* RaSrLuBiO6 (space group No. 7): r²SCAN electrons per atom (filled shells, Lu 5d) 1.3, band centre from the valence band top (filled shells, Lu 5d) -2.31 eV, electrons per atom (filled shells, Lu 4f) 14, band centre from the valence band top (filled shells, Lu 4f) -1.57 eV, electrons per atom (filled shells, Bi 6s) 1.0, band centre from the valence band top (filled shells, Bi 6s) -8.45 eV
* PdIrTe4 (space group P2/m): r2SCAN+rVV10 electrons per atom (filled shells, Pd 4d) 9.1, band centre from the Fermi level (filled shells, Pd 4d) -3.68 eV, electrons per atom (filled shells, Ir 5d) 8.1, band centre from the Fermi level (filled shells, Ir 5d) -2.88 eV, electrons per atom (filled shells, Te 5s) 1.9, band centre from the Fermi level (filled shells, Te 5s) -11.60 eV
* LiAgPdF5 (space group No. 15): r²SCAN electrons per atom (filled shells, Ag 4d) 9.9, band centre from the valence band top (filled shells, Ag 4d) -1.05 eV, electrons per atom (filled shells, Pd 4d) 7.9, band centre from the valence band top (filled shells, Pd 4d) -3.22 eV, electrons per atom (filled shells, F 2p) 5.6, band centre from the valence band top (filled shells, F 2p) -4.38 eV
* Ni3S2 (space group No. 63): r²SCAN electrons per atom (filled shells, Ni 3d) 8.8, band centre from the Fermi level (filled shells, Ni 3d) -2.17 eV, electrons per atom (filled shells, S 3p) 4.6, band centre from the Fermi level (filled shells, S 3p) -5.86 eV